Formula	Symmetry	System	Functional	Remark	Result
amorphous InGaZnO4	-	Ga atom (neighbours O at 1.90, 1.94, 1.98 and 1.98 Å; H at 1.61 Å; nearest metal In at 2.97 Å; 1.61 Å from the defect) at an O vacancy holding one H (charge -1; as H on metal; the missing O was bonded to 2 In, 1 Ga and 1 Zn; nearest metals In at 2.1 Å, Ga at 2.1 Å, Zn at 2.2 Å, In at 2.3 Å and Zn at 3.3 Å)	LAK ΔSCF on r2SCAN geometries	not checked against measurements; a learned potential made the glass; it may ionize in a larger cell; metals trap two of the electrons, and in HSE06 such forms are almost never as stable as charge +1; without the cell's charged background, about 0.2 eV higher per unit of positive charge	Ga 2p XPS binding energy shift vs. the mean over Ga atoms in the defect-free film 0.26 eV
H-transfer step from adsorbed CH₃C(CH)(CH₃)NH₂ to the Ir(111) surface, CH₃C(CH)(CH₃)NH₂* → CH₃C(C)(CH₃)NH₂* + H*	-	-	harmonic transition-state theory on optB88-vdW//rev-vdW-DF2	the same calculation in rev-vdW-DF2 missed its lab check on barriers	200 °C forward rate constant, log10(k/s⁻¹) 8.7; 300 °C forward rate constant, log10(k/s⁻¹) 9.5; 400 °C forward rate constant, log10(k/s⁻¹) 10.1; log10 of the site-normalized backward rate constant in s⁻¹ at unit coverages, 300 °C 7.5
reaction HCOOH* → HCO* + OH* on Ru(0001) precovered with 1.3 PhEt per nm²	-	1.59 nm² cell, PhEt: ethylbenzene	harmonic transition-state theory on r2SCAN+rVV10//rev-vdW-DF2	the same calculation in rev-vdW-DF2 missed its lab check on clean surfaces' barriers	200 °C forward rate constant, log10(k/s⁻¹) 10.8; 300 °C forward rate constant, log10(k/s⁻¹) 11.0; 400 °C forward rate constant, log10(k/s⁻¹) 11.2
4H-SiC(0001) with single-bilayer steps and hydrogen passivation everywhere but the reaction site	-	reaction AlCl3(g) → AlCl2* + Cl* (dissociative adsorption) at two neighbouring atoms of a step's edge (bare C and bare C), cell cross-section 2.62 nm² parallel to the surface	r2SCAN+rVV10	the saddle covers only a later part of the step	R(Al-C) in the transition-state geometry, new bond 2.01 Å; R(Cl-C) in the transition-state geometry, new bond 1.84 Å; TS bond length of the Al–Cl bond that is cleaved 2.96 Å; lower bound on ν‡ (imaginary mode, absolute value) 51 cm^-1
a-InGaZnO (In:Ga:Zn = 2:1:2)	-	Zn atom (bonded to 4 O; 3.57 Å from the defect) at an O vacancy holding one H (charge -1; as H on metal; the missing O was bonded to 3 In; nearest metals In at 2.1 Å, In at 2.1 Å, In at 2.2 Å, Ga at 3.3 Å and In at 3.3 Å)	r2SCAN	not checked against measurements; a learned potential made the glass; metals trap two of the electrons, and in HSE06 such forms are almost never as stable as charge +1; without the cell's charged background, about 0.2 eV higher per unit of positive charge; with the core hole its sign may differ	Zn 1s BE shift (initial state only) vs. mean Zn BE of the defect-free film 0.11 eV; defect-induced initial-state shift in the Zn 1s binding energy of the same atom 0.01 eV
a-HfO₂ (6.7 OH/nm²)	-	surface O atom (bonded to 3 Hf; 3.9 Å below the adsorbate-free surface's top heavy atom) beside intact adsorbed AlMe3, at a coverage of 0.84/nm²	HSE06 ΔSCF on r2SCAN+rVV10 geometries	its lab check passed, but had no case like this; one small patch, and a learned potential made the glass; a bond of the surface opens	O 1s core ionization energy (relative to the vacuum level of the surface with no adsorbate, calibrated using one experimental peak) 534.28 eV; oxygen 1s core-electron binding energy shift (ΔCEBE) from the same level in the substrate -0.07 eV
GaAl7N8	Cm	Sn on Al's site, an ordered alloy, on the 4b site with 4 N neighbours at a mean 1.89 Å	HSE06	the host's gap may be too narrow; this method missed its lab check	(+/−) defect level above the top of the valence band 4.42 eV; (+/−) defect level below the bottom of the conduction band 0.80 eV
β-Si3N4(0001) with 6.0 NH2 and 6.0 NH per nm²	-	band of the rock of CH3 bonded to Si (mixed with the antisymmetric Si-C stretch of CH3 bonded to Si; the 3rd highest in wavenumber of 3 such; one mode per cell) at the reacting site after the step N-H* + SiMe2(NMe2)2 → N-SiMe2(NMe2)* + HNMe2, 1.5 nm² cell	rev-vdW-DF2	such values missed their lab check in r2SCAN+rVV10; the product may have lower forms	harmonic frequency ω 660 cm^-1
interstitial C at the coincidence interface of Al3Sc(111) with Si-terminated 3C-SiC(111)	-	one solute atom per 1.16 nm², matched at 4:13 surface cells, rotated by 13.9°, SiC strained by 4.1% and 4.1%	r2SCAN	not checked against measurements; an idealized interface, with no sites tried inside the SiC; the conductor would break within itself first; includes a transfer of charge that parted faces wouldn't have	free-surface segregation energy (interstitial, bulk Al₃Sc reference, solute on the SiC fracture face, negative = binding) 0.27 eV
dissociative electron ionisation of an isolated TaO₂(OH) molecule into TaO₂⁺, neutral OH and 2 outgoing electrons	-	-	PBE0-D3(BJ)//ωB97X-D3(BJ)	not checked against measurements	thermodynamic threshold energy at 0 K 13.52 eV
o-HfO₂ (Pca2₁, polar) with 1.56% of O sites vacant and uncompensated	-	(111) film at +2% biaxial strain, Hf32O63 cell, uniform polarization reversal with oxygen crossing the cation planes, through Pbcm	r2SCAN	the same calculation in r2SCAN+rVV10 missed its lab check; real films switch at far lower fields	ideal coercive field from the steepest point of the switching energy profile, forward 18.3 MV/cm; intrinsic Ec from the steepest slope of the path (backward) 18.3 MV/cm
a single Cu adatom on W(110) with Ir in a quarter of its top layer	-	-	transition-state theory on r2SCAN+rVV10	not checked against measurements; the added element's arrangement is assumed	per-path rate constant for hopping in the lowest-barrier direction at 25 °C 140000 s⁻¹; per-path rate constant for hopping in the lowest-barrier direction at 100 °C 3.7e+06 s⁻¹; per-path rate constant for hopping in the lowest-barrier direction at 250 °C 1.6e+08 s⁻¹; per-path rate constant for hopping in the lowest-barrier direction at 400 °C 1.2e+09 s⁻¹
the gas-phase dissociative electron attachment e⁻ + SiCpF2 → SiCpF⁻ (rearranged) + F	-	-	PBE0-D3(BJ)//ωB97X-D3(BJ)	not checked against measurements	thermodynamic threshold energy at 0 K 4.08 eV
reaction CH2C* → CH2* + C* on Mo/Si-terminated tetragonal MoSi2(110)	-	-	RPBE//rev-vdW-DF2	not checked against measurements	surface reaction energy ΔE, each adsorbate in its own cell 0.62 eV
clean NiSi(010) surface (indexed in Pnma with b as the shortest axis)	-	Ga atom (in CH3Ga; bonded to C, and to 2 Ni and 2 Si of the surface) of reacted GaMe3 (split into CH3Ga (on Ni and Si) and 2 × CH3 (on Si)), at a coverage of 0.89/nm²	r2SCAN ΔSCF on r2SCAN+rVV10 geometries	not checked against measurements; the thin slab distorts; the surface is metastable, as it has a lower form; other products may be lower	core-level Ga 2p3/2 binding-energy shift (relative to Ga bonded to 3 C in gaseous GaMe3, after adding the adsorbate-free surface's work function) -2.27 eV; initial-state part of the Ga 2p3/2 shift (relative to Ga bonded to 3 C in gaseous GaMe3, after adding the adsorbate-free surface's work function) 1.09 eV; final-state (screening) part of the Ga 2p3/2 shift (relative to Ga bonded to 3 C in gaseous GaMe3, after adding the adsorbate-free surface's work function) -3.36 eV
NbNi3	Pmmn	r2SCAN structure, axes a < c < b	r2SCAN + SOC + Boltzmann transport with a constant mean free path	the same calculation in r2SCAN missed its lab check; so anisotropic that a polycrystal's value can lie far from the mean	Hall carrier density at 295 K from the absolute value of the average Hall coefficient 3.26 ×10²² cm⁻³; Hall mobility μH at 295 K per nanometer of mean free path 1.40 cm2/V·s
amorphous Si₅₂N₅₆H₁₆ (a model of Si-rich SiN:H at 13 at.% H concentration)	-	reaction Si-N + NH3 → Si-NH2 + H-N of one molecule with one Si-N bond, typical-bond average, N = 3	PBE0-D3(BJ) on r2SCAN+rVV10 geometries	the same calculation in r2SCAN+rVV10 missed its lab check on reaction energies; the glass is a bond-switching model; many such bonds gave no path; at some sites the attacked bond doesn't fully break; at some sites it includes a lasting rearrangement of the glass	ΔE_rxn (vs. free molecule + empty glass, negative = favourable) 1.43 eV
Mo	#229	freestanding 0.63-nm-thick (100)-oriented thin film, 4 atomic layers thick, top surface covered by an ordered chlorine overlayer at 10.1 atoms nm⁻², T = 300 K, current ∥ [001]	r2SCAN	not checked against measurements; the adsorbed atoms are so close that they probably repel and overlap; for the clean film: magnetic here, unlike the bulk, perhaps spuriously; for the clean film: functionals differ widely on its moments	G_bal/G_bal,clean along the same crystal direction 0.514
clean RuAl(110)	-	Cl atom (bonded to Al and 2 Ru of the surface) of reacted WOCl4 (split into Cl3OW (on Al and Ru) and Cl (on Al and Ru)), at a coverage of 1.00/nm²	PBEsol ΔSCF on r2SCAN+rVV10 geometries	not checked against measurements; other products may be lower	Cl 2p3/2 core-level shift (CLS) from Cl bound to W in gas-phase WOCl₄ after conversion to the vacuum scale by adding the adsorbate-free surface's work function -2.46 eV
removal of one bromine atom from an isolated MnBr(CO)₅ molecule to leave Mn(CO)₅	-	-	PBE0-D3(BJ)//ωB97X-D3(BJ)	not checked against measurements	dissociation energy at 0 K 2.66 eV
zinc-blende ZnSe	F-43m	interstitial Si	DD-RSH-CAM	a lower state may be missing; a charge may not be stable; this method missed its lab check	lower end of the stable charge-state range -2 e
Ti(C2H5)I3 adsorbed on Al-terminated Al3Ti(110)	-	-	RPBE//rev-vdW-DF2	the same calculation in rev-vdW-DF2 missed its lab check	energy of formation from Ti(s), CH₄(g), HI(g) and H₂(g) -2.45 eV
free pair of neutral chromium and krypton atoms	-	spin-polarized (unrestricted), lowest state found	scalar-relativistic r2SCAN	spin-contaminated, so the true ground state's may differ	net unpaired electron count at an internuclear distance of 0.35 Å 0.00
SiO₂ on (111)-oriented Si	-	interstitial H (charge -1; 0.6 Å into the amorphous SiO2 from the interface; nearest its centre are H at 0.0 Å, Si at 1.5 Å and O at 2.3 Å) in a stack	PBEsol on HSE06 geometries	atoms' shifts narrowly missed their lab check; one small model of the interface	defect-induced initial-state ΔEB(O 1s) for one atom at a distance of 2.8 Å from the defect center -0.46 eV; defect-induced initial-state ΔEB(O 1s) for one atom at a distance of 2.9 Å from the defect center -0.40 eV; defect-induced initial-state ΔEB(Si 2p) for one atom at a distance of 3.2 Å from the defect center -0.45 eV; defect-induced initial-state ΔEB(Si 2p) for one atom at a distance of 3.3 Å from the defect center -0.34 eV; defect-induced initial-state ΔEB(O 1s) for one atom at a distance of 3.3 Å from the defect center -0.41 eV; defect-induced initial-state ΔEB(Si 2p) for one atom at a distance of 3.4 Å from the defect center -0.37 eV